Calculations on the reaction HF(g) → HF(surface, split or whole) on F-terminated α-cristobalite SiO2(101) surface (4.9 F/nm²) after adsorption of 2.5 HF molecules per nm² (1.63 nm² cell) with rev-vdW-DF2//r2SCAN+rVV10 (remark: not checked against measurements; a rebuilt layer, which a real surface needn't reach) yield a mean energy of reaction for building up this coverage from zero of -0.48 eV and an interval-averaged reaction energy (coverage from 1.2/nm² to the current coverage) of -0.56 eV.
Calculations on the reaction 1/2 S2(g) → S(surface) on Cu(111) slab, initially bare, with S surface coverage of 18.2 atoms per square nanometre (0.66 nm² cell) with rev-vdW-DF2//r2SCAN+rVV10 (remark: r2SCAN+rVV10 missed its lab check; a rebuilt layer, which a real surface needn't reach) yield a mean energy of reaction for building up this coverage from zero of -1.37 eV and an interval-averaged reaction energy (coverage from 13.7/nm² to the current coverage) of -1.00 eV.
Calculations on the reaction HCl(g) → HCl(surface, split or whole) on hydroxylated monoclinic HfO2 (001) surface with 7.6 bridging OH/nm², after uptake of 5.7 HCl/nm² (1.05 nm² cell) with rev-vdW-DF2//r2SCAN+rVV10 (remark: not checked against measurements; a rebuilt layer, which a real surface needn't reach) yield a mean energy of reaction for building up this coverage from zero of -1.01 eV and an interval-averaged reaction energy (coverage from 3.8/nm² to the current coverage) of -0.36 eV.
Calculations on the reaction Cl(g) → Cl(surface) on initially bare Al(110), after adsorbing 13.3 Cl per nm² (0.90 nm² cell) with r2SCAN+rVV10 (remark: this method missed its lab check; a rebuilt layer, which a real surface needn't reach) yield a mean energy of reaction for building up this coverage from zero of -3.72 eV.
Calculations on the reaction H2O(g) → O(surface) + H2(g) on Cl/Si0.5Ge0.5(100)-(2×1) (one Cl per dimer atom) + 13.1 O(ads) per nm² (1.23 nm² cell) with HSE06//r2SCAN+rVV10 (remark: r2SCAN+rVV10 missed its lab check on metals; a rebuilt layer, which a real surface needn't reach; one random arrangement of the alloy) yield a mean energy of reaction for building up this coverage from zero of -1.07 eV.
With HSE06//r2SCAN+rVV10, we obtain for the reaction H(g) → H(surface) on monolayer MoS2 with 11.5 H per nm² adsorbed (1.40 nm² cell) (remark: not checked against measurements; a rebuilt layer, which a real surface needn't reach) a mean energy of reaction for building up this coverage from zero of -1.39 eV.
With RPBE//r2SCAN+rVV10, we obtain for the reaction 1/2 H2(g) → H(surface) on initially bare RuAl(110), after adsorbing 8.0 H per nm² (1.00 nm² cell) (remark: r2SCAN+rVV10 missed its lab check; r2SCAN+rVV10's magnetism here may be an artefact) a mean energy of reaction for building up this coverage from zero of -0.58 eV and an interval-averaged reaction energy (coverage from 4.0/nm² to the current coverage) of -0.61 eV.
With RPBE//r2SCAN+rVV10, we obtain for the reaction HCl(g) → HCl(surface, split or whole) on HCl adsorbed on clean Ge(100)-p(2×2) with tilted dimers, 1.6 molecules nm⁻² (1.28 nm² cell) (remark: r2SCAN+rVV10 missed its lab check on metals) a mean energy of reaction for building up this coverage from zero of -1.30 eV and an interval-averaged reaction energy (coverage from 0.8/nm² to the current coverage) of -1.31 eV.
With RPA@PBEsol//r2SCAN+rVV10, we obtain for the reaction HF(g) → HF(surface, split or whole) on initially bare AlN(10-10), after adsorbing 2.2 HF per nm² (0.93 nm² cell) (remark: not checked against measurements) a mean energy of reaction for building up this coverage from zero of -3.73 eV.
Calculations on the reaction HF(g) → HF(surface, split or whole) on HF/hydroxylated In2O3(111) (bixbyite, 1.1 HF per nm² adsorbed on a surface with 3.4 bridging OH per nm²) (1.78 nm² cell) with RPBE//r2SCAN+rVV10 (remark: not checked against measurements; a rebuilt layer, which a real surface needn't reach) yield a mean energy of reaction for building up this coverage from zero of -0.99 eV and an interval-averaged reaction energy (coverage from 0.6/nm² to the current coverage) of -1.01 eV.
Calculations on the reaction HF(g) → HF(surface, split or whole) on initially adsorbate-free β-Ga2O3(010) surface in a rearranged configuration, at an adsorbed HF loading of 0.7/nm² (1.37 nm² cell) with RPBE//r2SCAN+rVV10 (remark: not checked against measurements; a rebuilt layer, which a real surface needn't reach) yield a mean energy of reaction for building up this coverage from zero of -1.60 eV.
Calculations on the reaction HCl(g) → Cl(surface) + 1/2 H2(g) on Ag(111) slab, initially bare, with Cl surface coverage of 13.9 atoms per square nanometre (0.86 nm² cell) with RPBE//r2SCAN+rVV10 (remark: r2SCAN+rVV10 missed its lab check; a rebuilt layer, which a real surface needn't reach) yield a mean energy of reaction for building up this coverage from zero of -0.01 eV.
Calculations on the reaction 1/2 Cl2(g) → Cl(surface) on Pt(111) slab, initially bare, with Cl surface coverage of 11.2 atoms per square nanometre (0.80 nm² cell) with r2SCAN+rVV10 (remark: this method missed its lab check; a rebuilt layer, which a real surface needn't reach; r2SCAN+rVV10's magnetism here may be an artefact) yield a mean energy of reaction for building up this coverage from zero of -1.31 eV and an interval-averaged reaction energy (coverage from 7.5/nm² to the current coverage) of -0.92 eV.
With rev-vdW-DF2//r2SCAN+rVV10, we obtain for the reaction 1/2 Br2(g) → Br(surface) on initially bare Ru(0001), after adsorbing 4.0 Br per nm² (0.76 nm² cell) (remark: r2SCAN+rVV10 missed its lab check) a mean energy of reaction for building up this coverage from zero of -2.48 eV and an interval-averaged reaction energy (coverage from 1.3/nm² to the current coverage) of -2.49 eV.
With HSE06//r2SCAN+rVV10, we obtain for the reaction HCl(g) → HCl(surface, split or whole) on (10-10)-oriented β-Si3N4 with HCl adsorbed on its bare surface to an areal density of 1.5 nm⁻² (1.32 nm² cell) (remark: not checked against measurements; a rebuilt layer, which a real surface needn't reach) a mean energy of reaction for building up this coverage from zero of -4.22 eV and an interval-averaged reaction energy (coverage from 0.8/nm² to the current coverage) of -4.33 eV.
With rev-vdW-DF2//r2SCAN+rVV10, we obtain for the reaction 1/2 Cl2(g) → Cl(surface) on Cl-adsorbed TiN(100) (θ = 8.4 Cl/nm², initially adsorbate-free surface) (0.71 nm² cell) (remark: not checked against measurements) a mean energy of reaction for building up this coverage from zero of -2.05 eV and an interval-averaged reaction energy (coverage from 5.6/nm² to the current coverage) of -1.56 eV.
With rev-vdW-DF2//r2SCAN+rVV10, we obtain for the reaction H(g) → H(surface) on Pd(111) slab, initially bare, with H surface coverage of 11.4 atoms per square nanometre (0.79 nm² cell) (remark: r2SCAN+rVV10 missed its lab check; r2SCAN+rVV10's magnetism here may be an artefact) a mean energy of reaction for building up this coverage from zero of -2.93 eV.
Calculations on the reaction O(surface) + 2 HF(g) → 2 F(surface) + H2O(g) on α-Al2O3(0001) (initially bare) after replacement of 0.7 O/nm² with 2 F per O (1.37 nm² cell) with HSE06//r2SCAN+rVV10 (remark: not checked against measurements) yield a mean energy of reaction for building up this coverage from zero of -2.43 eV.
With HSE06//r2SCAN+rVV10, we obtain for the reaction O(surface) + F2(g) → 2 F(surface) + 1/2 O2(g) on initially bare (110)-oriented rutile TiO2 after replacement of 1.7 × 10¹⁴ O atoms/cm² with 2 F per atom removed (1.15 nm² cell) (remark: not checked against measurements; a rebuilt layer, which a real surface needn't reach; sensitive to the slab's thickness) a mean energy of reaction for building up this coverage from zero of -4.94 eV.
With RPBE//r2SCAN+rVV10, we obtain for the reaction H(g) → H(surface) on Si(110), with one H on each top Si atom, after adsorbing 4.8 H per nm² (1.25 nm² cell) (remark: r2SCAN+rVV10 missed its lab check on metals; a rebuilt layer, which a real surface needn't reach) a mean energy of reaction for building up this coverage from zero of -2.16 eV.
Calculations on the reaction O(surface) + 2 HF(g) → 2 F(surface) + H2O(g) on surface-fluorinated MgO(111) with an initial bridging F density of 13.1 nm⁻² and 2 additional F in place of each of 1.1 O per nm² (0.92 nm² cell) with rev-vdW-DF2//r2SCAN+rVV10 (remark: not checked against measurements; a rebuilt layer, which a real surface needn't reach) yield a mean energy of reaction for building up this coverage from zero of -0.24 eV.
With r2SCAN+rVV10, we obtain for the reaction HF(g) → HF(surface, split or whole) on initially bare amorphous InGaZnO4, after adsorbing 7.7 HF per nm² (1.16 nm² cell) (remark: not checked against measurements; a rebuilt layer, which a real surface needn't reach; one patch of a glass that a learned potential made) a mean energy of reaction for building up this coverage from zero of -1.71 eV and an interval-averaged reaction energy (coverage from 6.0/nm² to the current coverage) of -1.44 eV.
With RPBE//r2SCAN+rVV10, we obtain for the reaction 1/2 H2(g) → H(surface) on initially bare wurtzite ZnO(10-10), after adsorbing 11.9 H per nm² (1.34 nm² cell) (remark: not checked against measurements) a mean energy of reaction for building up this coverage from zero of -0.18 eV and an interval-averaged reaction energy (coverage from 8.9/nm² to the current coverage) of -0.06 eV.
With r2SCAN+rVV10, we obtain for the reaction OH(surface) + 1/2 Br2(g) → Br(surface) + 1/2 O2(g) + 1/2 H2(g) on Br-substituted GaN(0001) (5.7 OH replaced per nm², top Ga initially 75% OH-capped and 25% H2O-capped) (1.05 nm² cell) (remark: not checked against measurements; a rebuilt layer, which a real surface needn't reach; the polar slab has an unscreened field; the starting surface has a lower form) a mean energy of reaction for building up this coverage from zero of 1.43 eV.
Calculations on the reaction 1/2 F2(g) → F(surface) on W(110) slab, initially bare, with F surface coverage of 10.6 atoms per square nanometre (0.85 nm² cell) with r2SCAN+rVV10 (remark: this method missed its lab check) yield a mean energy of reaction for building up this coverage from zero of -4.20 eV and an interval-averaged reaction energy (coverage from 7.1/nm² to the current coverage) of -4.17 eV.
Calculations on the reaction H2S(g) → S(surface) + H2(g) on S-adsorbed NiAl(110) (θ = 17.3 S/nm², initially adsorbate-free surface) (0.92 nm² cell) with RPBE//r2SCAN+rVV10 (remark: r2SCAN+rVV10 missed its lab check; a rebuilt layer, which a real surface needn't reach; r2SCAN+rVV10's magnetism here may be an artefact) yield a mean energy of reaction for building up this coverage from zero of -0.62 eV.
Calculations on the reaction O(surface) + Cl2(g) → 2 Cl(surface) + 1/2 O2(g) on m-ZrO2(-111), clean before modification, with 1.5 O nm⁻² converted to 2 Cl each (1.33 nm² cell) with HSE06//r2SCAN+rVV10 (remark: not checked against measurements) yield a mean energy of reaction for building up this coverage from zero of -1.30 eV.
With RPBE//r2SCAN+rVV10, we obtain for the reaction 1/2 S2(g) → S(surface) on initially bare Mo(100), after adsorbing 15.2 S per nm² (0.79 nm² cell) (remark: r2SCAN+rVV10 missed its lab check; a rebuilt layer, which a real surface needn't reach; r2SCAN+rVV10's magnetism here may be an artefact) a mean energy of reaction for building up this coverage from zero of -2.29 eV and an interval-averaged reaction energy (coverage from 10.1/nm² to the current coverage) of -0.93 eV.
With RPBE//r2SCAN+rVV10, we obtain for the reaction H(surface) + 1/2 F2(g) → F(surface) + 1/2 H2(g) on 4H-SiC(0001), with one H on each top Si atom, after replacing 12.2 H per nm² by F (0.98 nm² cell) (remark: r2SCAN+rVV10 missed its lab check on metals; a rebuilt layer, which a real surface needn't reach; on the hexagonally stacked one of this polytype's two terraces) a mean energy of reaction for building up this coverage from zero of -3.76 eV.